r2SCAN+rVV10 run on BrFe3Se4 (space group No. 31) finished: formation energy per atom = -0.34 eV per atom